Computed values

r²SCAN predicts that Pt$_2$SbSn in #51 has an unscreened plasma frequency of 6.09 eV, a Fermi velocity v$_F$ (rms) of 8.43 ×10⁵ m/s, a product of electrical resistivity ρ and carrier mean free path λ of 11.8 ×10⁻¹⁶ Ω m², a plasma frequency along the direction where it is lowest of 5.75 eV, a ħω_p (max) of 6.41 eV and a ρ × λ (best axis) of 10.3 ×10⁻¹⁶ Ω m².

r²SCAN predicts that La2RhIr3Si4 in P-4m2 has an unscreened plasma frequency of 4.07 eV, a Fermi velocity v$_F$ (rms) of 5.87 ×10⁵ m/s, a product of electrical resistivity ρ and carrier mean free path λ of 18.6 ×10⁻¹⁶ Ω m², a plasma frequency along the direction where it is lowest of 3.28 eV, a ħω_p (max) of 5.30 eV and a ρ × λ (best axis) of 11.7 ×10⁻¹⁶ Ω m².

r²SCAN gives Cu$_5$Mg$_2$Zn in #123 an unscreened plasma frequency of 8.42 eV, a Fermi velocity v$_F$ (rms) of 11.3 ×10⁵ m/s, a product of electrical resistivity ρ and carrier mean free path λ of 8.00 ×10⁻¹⁶ Ω m², a plasma frequency along the direction where it is lowest of 8.26 eV, a ħω_p (max) of 8.50 eV and a ρ × λ (best axis) of 7.81 ×10⁻¹⁶ Ω m².

r²SCAN predicts that YZnIn in P63mc has an unscreened plasma frequency of 2.36 eV, a Fermi velocity v$_F$ (rms) of 6.08 ×10⁵ m/s, a product of electrical resistivity ρ and carrier mean free path λ of 55.5 ×10⁻¹⁶ Ω m², a plasma frequency along the direction where it is lowest of 1.55 eV, a ħω_p (max) of 2.67 eV and a ρ × λ (best axis) of 44.0 ×10⁻¹⁶ Ω m².

r²SCAN predicts that Si$_4$Ti$_3$Y$_2$ in #14 has an unscreened plasma frequency of 2.17 eV, a Fermi velocity v$_F$ (rms) of 2.23 ×10⁵ m/s, a product of electrical resistivity ρ and carrier mean free path λ of 25.0 ×10⁻¹⁶ Ω m², a plasma frequency along the direction where it is lowest of 1.93 eV, a ħω_p (max) of 2.42 eV and a ρ × λ (best axis) of 20.8 ×10⁻¹⁶ Ω m².

r²SCAN gives AlAuNi$_2$ in #123 an unscreened plasma frequency of 2.79 eV, a Fermi velocity v$_F$ (rms) of 3.87 ×10⁵ m/s, a product of electrical resistivity ρ and carrier mean free path λ of 27.6 ×10⁻¹⁶ Ω m², a plasma frequency along the direction where it is lowest of 2.57 eV, a ħω_p (max) of 3.18 eV and a ρ × λ (best axis) of 23.3 ×10⁻¹⁶ Ω m².

r²SCAN predicts that Heusler ScCu2In in Fm-3m has an unscreened plasma frequency of 5.03 eV, a Fermi velocity v$_F$ (rms) of 6.54 ×10⁵ m/s and a product of electrical resistivity ρ and carrier mean free path λ of 13.5 ×10⁻¹⁶ Ω m².

r²SCAN predicts that Sr2GeSi in P2_1/m has an unscreened plasma frequency of 2.40 eV, a Fermi velocity v$_F$ (rms) of 4.78 ×10⁵ m/s, a product of electrical resistivity ρ and carrier mean free path λ of 43.3 ×10⁻¹⁶ Ω m², a plasma frequency along the direction where it is lowest of 1.49 eV, a ħω_p (max) of 3.16 eV and a ρ × λ (best axis) of 26.5 ×10⁻¹⁶ Ω m².

r²SCAN gives TcTi$_3$Zn$_2$ in #123 an unscreened plasma frequency of 2.82 eV, a Fermi velocity v$_F$ (rms) of 2.91 ×10⁵ m/s, a product of electrical resistivity ρ and carrier mean free path λ of 19.1 ×10⁻¹⁶ Ω m², a plasma frequency along the direction where it is lowest of 2.11 eV, a ħω_p (max) of 3.12 eV and a ρ × λ (best axis) of 15.7 ×10⁻¹⁶ Ω m².

r²SCAN predicts that RhSrZr in #129 has an unscreened plasma frequency of 2.79 eV, a Fermi velocity v$_F$ (rms) of 2.70 ×10⁵ m/s, a product of electrical resistivity ρ and carrier mean free path λ of 19.9 ×10⁻¹⁶ Ω m², a plasma frequency along the direction where it is lowest of 1.11 eV, a ħω_p (max) of 3.32 eV and a ρ × λ (best axis) of 14.2 ×10⁻¹⁶ Ω m².

r²SCAN predicts that Cu$_3$PdTi$_2$ in #15 has an unscreened plasma frequency of 3.88 eV, a Fermi velocity v$_F$ (rms) of 3.01 ×10⁵ m/s, a product of electrical resistivity ρ and carrier mean free path λ of 10.7 ×10⁻¹⁶ Ω m², a plasma frequency along the direction where it is lowest of 3.51 eV, a ħω_p (max) of 4.17 eV and a ρ × λ (best axis) of 9.45 ×10⁻¹⁶ Ω m².

r²SCAN gives Pd7Cu4Sn in P-3m1 an unscreened plasma frequency of 5.13 eV, a Fermi velocity v$_F$ (rms) of 6.05 ×10⁵ m/s, a product of electrical resistivity ρ and carrier mean free path λ of 12.0 ×10⁻¹⁶ Ω m², a plasma frequency along the direction where it is lowest of 4.91 eV, a ħω_p (max) of 5.55 eV and a ρ × λ (best axis) of 11.4 ×10⁻¹⁶ Ω m².

r²SCAN predicts that GaHfPtRu in #119 has an unscreened plasma frequency of 5.19 eV, a Fermi velocity v$_F$ (rms) of 8.52 ×10⁵ m/s, a product of electrical resistivity ρ and carrier mean free path λ of 15.7 ×10⁻¹⁶ Ω m², a plasma frequency along the direction where it is lowest of 2.06 eV, a ħω_p (max) of 8.51 eV and a ρ × λ (best axis) of 5.91 ×10⁻¹⁶ Ω m².

r²SCAN predicts that Li3Pd3Al2 in R3m has an unscreened plasma frequency of 6.25 eV, a Fermi velocity v$_F$ (rms) of 7.87 ×10⁵ m/s, a product of electrical resistivity ρ and carrier mean free path λ of 10.3 ×10⁻¹⁶ Ω m², a plasma frequency along the direction where it is lowest of 5.56 eV, a ħω_p (max) of 6.57 eV and a ρ × λ (best axis) of 9.58 ×10⁻¹⁶ Ω m².

r²SCAN predicts that NS$_3$Se$_4$Y$_8$ in #166 has an unscreened plasma frequency of 2.82 eV, a Fermi velocity v$_F$ (rms) of 4.17 ×10⁵ m/s, a product of electrical resistivity ρ and carrier mean free path λ of 29.4 ×10⁻¹⁶ Ω m², a plasma frequency along the direction where it is lowest of 2.28 eV, a ħω_p (max) of 3.05 eV and a ρ × λ (best axis) of 26.0 ×10⁻¹⁶ Ω m².

r²SCAN predicts that MgPd$_8$Sn$_2$ in #71 has an unscreened plasma frequency of 4.83 eV, a Fermi velocity v$_F$ (rms) of 6.69 ×10⁵ m/s, a product of electrical resistivity ρ and carrier mean free path λ of 15.0 ×10⁻¹⁶ Ω m², a plasma frequency along the direction where it is lowest of 4.40 eV, a ħω_p (max) of 5.17 eV and a ρ × λ (best axis) of 12.8 ×10⁻¹⁶ Ω m².

r²SCAN predicts that ZrPdAgAl in F-43m has an unscreened plasma frequency of 3.92 eV, a Fermi velocity v$_F$ (rms) of 5.30 ×10⁵ m/s and a product of electrical resistivity ρ and carrier mean free path λ of 17.4 ×10⁻¹⁶ Ω m².

r²SCAN predicts that Ga$_4$PtSc in #63 has an unscreened plasma frequency of 4.45 eV, a Fermi velocity v$_F$ (rms) of 7.07 ×10⁵ m/s, a product of electrical resistivity ρ and carrier mean free path λ of 18.5 ×10⁻¹⁶ Ω m², a plasma frequency along the direction where it is lowest of 3.50 eV, a ħω_p (max) of 5.52 eV and a ρ × λ (best axis) of 12.2 ×10⁻¹⁶ Ω m².

r²SCAN predicts that Cs2NaCaF6 in Fm-3m has an unscreened plasma frequency of 0.90 eV, a Fermi velocity v$_F$ (rms) of 0.57 ×10⁵ m/s, a product of electrical resistivity ρ and carrier mean free path λ of 37.8 ×10⁻¹⁶ Ω m² and a current spin polarization of -100 %.

r2SCAN+rVV10 predicts that BaAu2Sb2 in P21/m has an unscreened plasma frequency of 3.90 eV, a Fermi velocity v$_F$ (rms) of 6.68 ×10⁵ m/s, a product of electrical resistivity ρ and carrier mean free path λ of 23.6 ×10⁻¹⁶ Ω m², a plasma frequency along the direction where it is lowest of 2.38 eV, a ħω_p (max) of 4.53 eV and a ρ × λ (best axis) of 18.0 ×10⁻¹⁶ Ω m².

r²SCAN gives AgCa$_4$Pt in #123 an unscreened plasma frequency of 3.50 eV, a Fermi velocity v$_F$ (rms) of 5.71 ×10⁵ m/s, a product of electrical resistivity ρ and carrier mean free path λ of 23.5 ×10⁻¹⁶ Ω m², a plasma frequency along the direction where it is lowest of 3.42 eV, a ħω_p (max) of 3.64 eV and a ρ × λ (best axis) of 21.9 ×10⁻¹⁶ Ω m².

r²SCAN gives CoMn$_2$Zn in #99 an unscreened plasma frequency of 4.14 eV, a Fermi velocity v$_F$ (rms) of 4.91 ×10⁵ m/s, a product of electrical resistivity ρ and carrier mean free path λ of 14.4 ×10⁻¹⁶ Ω m², a plasma frequency along the direction where it is lowest of 3.73 eV, a ħω_p (max) of 4.33 eV and a ρ × λ (best axis) of 13.0 ×10⁻¹⁶ Ω m².

r²SCAN predicts that In$_3$Pt$_3$Sr in #176 has an unscreened plasma frequency of 3.12 eV, a Fermi velocity v$_F$ (rms) of 5.70 ×10⁵ m/s, a product of electrical resistivity ρ and carrier mean free path λ of 32.5 ×10⁻¹⁶ Ω m², a plasma frequency along the direction where it is lowest of 2.04 eV, a ħω_p (max) of 4.57 eV and a ρ × λ (best axis) of 16.5 ×10⁻¹⁶ Ω m².

r²SCAN gives CaH$_9$KRe in #62 an unscreened plasma frequency of 1.03 eV, a Fermi velocity v$_F$ (rms) of 1.84 ×10⁵ m/s, a product of electrical resistivity ρ and carrier mean free path λ of 89.9 ×10⁻¹⁶ Ω m², a plasma frequency along the direction where it is lowest of 0.61 eV, a ħω_p (max) of 1.54 eV and a ρ × λ (best axis) of 41.2 ×10⁻¹⁶ Ω m².